Calculated properties

HF-covered Ge(100), 1.6 molecules/nm² adsorbed on the clean p(2×2) buckled-dimer reconstruction, reaction HF(g) → HF(surface, split or whole), A = 1.28 nm² per surface cell; HSE06//r2SCAN+rVV10 (remark: r2SCAN+rVV10 missed its lab check on metals); mean reaction energy (from zero up to this coverage) -1.46 eV; mean reaction energy (from 0.8 per nm² up to this coverage) -1.48 eV
H2PO4⁻-promoted hydrolytic scission of the Si–N bond of the Si3N4 model cluster Si(OH)3-N(SiH3)2 in water, 3 added explicit waters, c(etchant) = 1 mol/L, along the associative path; r2SCAN-D4/SMD//B3LYP-D4 (remark: this method missed its lab check; the change with temperature is unreliable; ωB97M-V's Si-N barriers are far below those from measured etch rates); log10 of the Eyring rate per bond in s⁻¹ (80 °C, 1 mol/L of etchant) -0.1; log10 of the Eyring rate per bond in s⁻¹ (160 °C, 1 mol/L of etchant) 0.3
4-atom In nucleus on a Ta(110) substrate, best structure from the search, no reaction with the substrate; RPBE (remark: the same calculation in r2SCAN+rVV10 missed its lab check); binding energy per atom against isolated adatoms (positive if bound) 0.13 eV; energy to detach one atom as an isolated adatom 0.17 eV; binding energy per atom against free atoms (positive if bound) 2.54 eV; energy to split into adsorbed clusters of 2 and 2 atoms 0.29 eV
slab model of the orthorhombic Pca21 HfO2 (011) surface (free-standing, 8 cation layers), polar axis [001], F-substituted surfaces, 2 O per 37 Å² on each face exchanged for 2 F apiece; one-shot HSE06 on r2SCAN+rVV10 orbitals and geometries (remark: not checked against measurements; includes the effect of the field from its faces' net charge; rough, as the bare film leaves this phase); energy change from the bare film (per O replaced by 2 F, taking up HF and giving off H2O, negative if favorable) -1.850 eV
S–Y pair (neutral atoms, isolated), lowest-energy spin-unrestricted solution found; scalar-relativistic r2SCAN; expectation value of S² (1.1 Å apart) 3.75; expectation value of S² (1.2 Å apart) 3.75; expectation value of S² (1.3 Å apart) 3.75; expectation value of S² (1.4 Å apart) 0.76; expectation value of S² (1.5 Å apart) 0.75; expectation value of S² (1.6 Å apart) 0.75
amorphous Al2O3 with 7.2 OH per nm², surface Al atom (bonded to 5 O, and to O of the adsorbate; 1.9 Å below the adsorbate-free surface's top heavy atom) beside intact adsorbed EtCOOH, coverage 0.90 per nm²; r2SCAN ΔSCF on r2SCAN+rVV10 geometries (remark: one small patch, and a learned potential made the glass; the surface is metastable, as it has a lower form); core-level Al 2p3/2 binding-energy shift (relative to the substrate's own line) 0.68 eV; initial-state part of the Al 2p3/2 shift (relative to the substrate's own line) 0.53 eV; final-state (screening) part of the Al 2p3/2 shift (relative to the substrate's own line) 0.15 eV
SiMe3F adsorbed on Si(111), with one H on each top Si atom, molecular adsorption, coverage 0.87 nm⁻²; ωB97M-V//r2SCAN+rVV10 (remark: not checked against measurements); adsorption energy (negative if bound) -0.32 eV
short-circuited Al(111)/wurtzite Al0.67Sc0.33N(0001)/Al(111) capacitor, 8 cation planes thick, ordered alloy with zigzag chains of the rarer cation, fcc Al strained to fit the film, abrupt single-domain model, with 1/3 N removed and 1/3 O added for each outermost cation at its top interface, polarized toward the top interface; RPBE on r2SCAN+rVV10 geometries (remark: not checked against measurements; an electrode reconstructed; an electrode reconstructed in the reference capacitor); shift of the top interface's electron barrier from the stoichiometric interface's -0.65 eV
the reaction HCOOH* → HCO* + OH* on Ru(10-11); harmonic transition-state theory on r2SCAN+rVV10//rev-vdW-DF2 (remark: the same calculation in rev-vdW-DF2 missed its lab check on barriers); log10 of the forward rate constant in s⁻¹ (200 °C) 10.6; log10 of the forward rate constant in s⁻¹ (300 °C) 11.2; log10 of the forward rate constant in s⁻¹ (400 °C) 11.5; log10 of the backward rate constant in s⁻¹ (300 °C, per site at unit coverages) -0.5; log10 of the reaction probability per collision from the gas (300 °C) 0.0
2H-tungsten(IV) selenide, Rh(W) center; r2SCAN+rVV10 with HSE06 band edges (remark: less sure for a partly filled d or f shell); transition level above valence band (+1/0) 0.56 eV; transition level below conduction band (+1/0) 0.95 eV; transition level above valence band (0/-1) 0.81 eV; transition level below conduction band (0/-1) 0.69 eV
gaseous GeHBr3⁻, doublet, anion of: tribromogermane; ωB97X-D3(BJ); Hirshfeld charge on the Ge atom 0.13 e; Hirshfeld charge on the H atom -0.09 e; least positive Hirshfeld charge on one Br atom -0.38 e; most positive Hirshfeld charge on one Br atom -0.28 e; Hirshfeld spin population on the Ge atom 0.41; Hirshfeld spin population on the H atom 0.04
rutile germanium oxide [P4_2/mnm], Ga(Ge) center, ground-state configuration in each charge state; DD-r2SCAN (remark: not checked against measurements); transition level above valence band (0/-1) 0.87 eV; pressure coefficient of the transition level's height above the valence band (0/-1) -6 meV/GPa; pressure coefficient of the transition level's depth below the conduction band (0/-1) 58 meV/GPa